Q: What does TPSS give for TaTe₄ (tantalum tetratelluride) [P4/mcc] (remark: doubtful: it includes the strain energy of another functional's geometry)?
A: The energy of formation is -0.27 eV/atom.

Q: What does revPBE give for scandium manganese iron oxide (Sc₂MnFeO₆) [R3] (remark: not the ground state; doubtful: it includes the strain energy of another functional's geometry)?
A: The energy of formation is -2.41 eV/atom.

Q: What does WC give for a sheet of NbSnS4 (remark: doubtful: it includes the strain energy of another functional's geometry)?
A: The energy of formation is -0.69 eV/atom.

Task: estimate the rev-vdW-DF2 result for HfTaS₂Se₂ [P6̄m2].
Answer: energy of formation -1.12 eV/atom

Task: estimate the DFT (LDA) result for ordered NaCl₀.₅I₀.₅ [R3̄m].
Answer: energy of formation -1.72 eV/atom

Q: What does SevenNet-0+D3(BJ) (machine-learned potential) give for lithium niobium selenide (LiNbSe₃) [R3c]?
A: The energy of formation is -0.77 eV/atom.

Task: estimate the PET-OMAD-S (machine-learned potential) result for Pb₃SrS₂Se₂ [R3̄m].
Answer: energy of formation -0.91 eV/atom

Task: estimate the DFT-PBE result for zirconium tantalum silicide (ZrTa₃Si₄) [Pmm2].
Answer: energy of formation -0.31 eV/atom